First-principles data

According to BEEF-vdW, cubic Lu<sub>2</sub>O<sub>3</sub> has a c<sub>33</sub> of 224 GPa, a c<sub>44</sub> of 76.1 GPa and a c<sub>66</sub> of 76.1 GPa.